* Ca3IrZn3 in C2/m, no. 12: r2SCAN worst-axis resistivity scaling figure of merit ρ0 × λ 34.2 ×10⁻¹⁶ Ω m²
* TiCu7Al5 in Imm2: r2SCAN worst-axis resistivity scaling figure of merit ρ0 × λ 19.9 ×10⁻¹⁶ Ω m²
* SrLa3Al2 in Pmc2_1, no. 26: r2SCAN worst-axis resistivity scaling figure of merit ρ0 × λ 43.5 ×10⁻¹⁶ Ω m²
* LaRh3Sn2 in Imma, no. 74: r2SCAN worst-axis resistivity scaling figure of merit ρ0 × λ 81.1 ×10⁻¹⁶ Ω m²